We ran HSE on neutral interstitial C (Cᵢ) in cubic WPd₁₂ (space group Im-3) (26-atom host supercell, W-rich regime) (remark: doubtful: it includes the strain energy of another functional's geometry) and found that its E_f is 0.81 eV.

When Al replacing Ge (Al(Ge)) in cubic SrLaAuGe (space group F-43m) (substitution level 1/8) is calculated with HISS, the DOS near EF (about ±0.4 eV) is 0.205 states/eV per atom.

We ran HSE on the (100) surface plane of tetragonal ordered In₀.₂Al₀.₈Sb (space group I-4m2) (film 8.8 angstroms in thickness) and found that its theoretical band gap is 1.25 eV.

We ran r²SCAN on Sn substituting for Sb in Sc2Ti2BiSb (space group I4mm) (1 in 5) and found that its DOS near EF (about ±0.4 eV) is 1.085 states/eV per atom.

When cubic Fe₂Pt (space group Fd-3m) is calculated with r²SCAN, the DOS near EF (about ±0.4 eV) is 0.474 states/eV per atom, the DOS spin polarization near EF is -48.06 % and the maximum local spin moment is 2.848 Bohr magnetons.

We ran GGA-PBEsol on In replacing Ge (In(Ge)) in tetragonal BaMgAgGe₂ (space group I-4m2) (substitution level 1/18) and found that its substitution energy E_sub is 0.43 eV.

We ran PET-OMat-S (machine-learned potential) on Sc4NiCu2Ga (space group R-3m) and found that its cell volume per atom is 17.3 Å³ per atom.

When the (101) surface of SrRuGa (space group P4/nmm) (3.8 Å film) is calculated with PBEsol+DMFT, the largest lasting magnetic moment of any d shell in the paramagnetic regime is 0.129 Bohr magnetons, the max. instantaneous d moment is 1.481 Bohr magnetons and the quasiparticle mass renormalization is 1.122.

We ran HSE on the (100) surface plane of tetragonal FeCoPt₂ (space group I4/mmm) (film 9.4 angstroms in thickness) and found that its DOS near EF (about ±0.2 eV) is 0.339 states/eV per atom, its DOS spin polarization near EF is -35.43 % and its maximum local spin moment is 3.647 Bohr magnetons.

We ran GGA-PBEsol on LaNiGe3 (space group I4mm) and found that its DOS near EF (about ±0.4 eV) is 0.279 states/eV per atom.

We ran HSE on the (001) surface plane of orthorhombic PbTe₂ (space group Pnnm) (film 9.5 angstroms in thickness) and found that its theoretical band gap is 1.12 eV.

We ran r²SCAN on the (110) surface plane of cubic Ti₂CrCo (space group Fm-3m) (film 6.3 angstroms in thickness) (remark: doubtful) and found that its DOS near EF (about ±0.2 eV) is 0.747 states/eV per atom, its DOS spin polarization near EF is -6.05 % and its maximum local spin moment is 3.542 Bohr magnetons.

We ran HSE on Fe replacing W (Fe(W)) in D019 WIr₃ (space group P6₃/mmc) (substitution level 1/6) and found that its DOS near EF (about ±0.4 eV) is 0.350 states/eV per atom, its DOS spin polarization near EF is -2.81 %, its M_tot per cell is 4.901 Bohr magnetons and its maximum local spin moment is 3.780 Bohr magnetons.

When the (010) surface of Bi2O3 (space group Pbcn) (5.2 Å film) is calculated with HISS, the EA is 1.60 eV.

We ran r²SCAN on a neutral vacancy on the P sublattice (V(P)) in triclinic CdSnPAs (space group P1) (cell size N_atoms = 32) (remark: doubtful: the moment doesn't fit the electron count, so bands are partly filled on this k-mesh) and found that its M_tot per cell is 0.833 Bohr magnetons and its maximum local spin moment is 0.091 Bohr magnetons.

When kesterite Cu₂ZnSnSe₄ (space group I-4) is calculated with r²SCAN, the lattice parameter a is 5.704 Å and the lattice parameter c is 11.37 Å. Measurements on it find a = 5.693, c = 11.33 Å (tetragonal).

We ran r²SCAN on the (101) surface plane of tetragonal Mg₂Sc₂Co (space group I4/mmm) (film 12.3 angstroms in thickness) and found that its mean nearest-neighbour distance is 2.716 Å, its slab thickness between the outermost nuclei is 11.95 Å and its separation of the closest pair of atoms is 2.344 Å.

We ran HSE on the (100) surface plane of orthorhombic BaSrCdPBi (space group Cmc2₁) (film 9.2 angstroms in thickness) and found that its theoretical Eg (direct) is 0.826 eV.

When Co replacing Ir (Co(Ir)) (site 2 of 2) in tetragonal Zr₄MoIr₃ (space group I4/mmm) (substitution level 1/12) is calculated with r²SCAN, the lattice parameter a is 4.683 Å, the lattice parameter c is 12.99 Å, the average bond length at the dopant site (8 nearest neighbors) is 2.834 Å and the volume change per atom is -0.190 %.

We ran HSEsol on orthorhombic Ba₂ZnSb₂ (space group Cmc2₁) and found that its theoretical band gap is 0.74 eV.

We ran HSEsol+SOC on tetragonal SrAuAl₆ (space group P4/mmm) and found that its DOS near EF (about ±0.4 eV) is 0.190 states/eV per atom.

We ran r2SCAN+D3(BJ) on orthorhombic PdF₄ (space group Cmce) and found that its lattice parameter a is 5.403 Å, its b-axis lattice constant is 9.524 Å, its lattice parameter c is 4.623 Å, its volumetric mass density is 5.093 g/cm3, its mean nearest-neighbour distance is 1.913 Å and its average interlayer distance d is 4.762 Å.

When the (10-10) surface plane of hexagonal SrNiO₃ (space group P6₃mc) (film 18.5 angstroms in thickness) is calculated with HSE, the EA is 2.31 eV.

When a neutral vacancy on the Si sublattice (V(Si)) (3-fold site) in orthorhombic Ge₂Si₃C₃ (space group Amm2) (cell size N_atoms = 32) is calculated with GFN1-xTB (tight binding), the DOS near EF (about ±0.4 eV) is 0.093 states/eV per atom.

We ran r²SCAN on the (110) surface plane of tetragonal Zr₅Zn (space group P4/mmm) (film 6.7 angstroms in thickness) and found that its mean nearest-neighbour distance is 2.937 Å, its slab thickness between the outermost nuclei is 4.853 Å and its separation of the closest pair of atoms is 2.788 Å.

When tetragonal Ti₂NbRu₃ (space group P4/mmm) is calculated with r²SCAN, the lattice parameter a is 3.083 Å, the lattice parameter c is 9.365 Å, the volumetric mass density is 9.174 g/cm3, the mean nearest-neighbour distance is 2.665 Å and the separation of the closest pair of atoms is 2.648 Å.

We ran r2SCAN+D3(BJ) on rhombohedral In₆GaP₃As₄ (space group R3m) and found that its ΔHf is -0.37 eV/atom.

We ran HSE on rhombohedral Cs₄KCuBi₂ (space group R-3m) and found that its volumetric mass density is 4.675 g/cm3, its mean nearest-neighbour distance is 3.423 Å, its lattice parameter a is 6.557 Å, its lattice parameter c is 30.12 Å, its Cs–neighbour distance averaged over the 8 closest atoms is 4.034 Å and its K–neighbour distance averaged over the 8 closest atoms is 4.092 Å.

We ran GGA-PBEsol on the (110) surface plane of tetragonal Sc₃ZnAl₂ (space group P4/mmm) (film 4.6 angstroms in thickness) (remark: doubtful: the cells may differ in a second way, such as a distortion that only some of them made, so their differences needn't come from the stated change) and found that its WF is 3.35 eV.

We ran optPBE-vdW on a 2D slab of rhombohedral SiSb₂Te₄ (space group R-3m) (1-layer-thick film) and found that its CBM effective mass is 0.09 m0.

When monoclinic SrPdSi₂Ge (space group C2) is calculated with TPSS, the DOS near EF (about ±0.4 eV) is 0.330 states/eV per atom.

When neutral antisite Nb on the W sublattice (Nb(W)) (next to 4 V and 4 W) in cubic NbVW₂ (space group F-43m) (cell size N_atoms = 32) is calculated with TM, the DOS near EF (about ±0.4 eV) is 0.929 states/eV per atom.